Calculated properties

Calculations on Al2Ni3Pd6Pt5 (C2, monoclinic) with DFT-PBEsol yield a heat of formation of -0.32 eV atom⁻¹.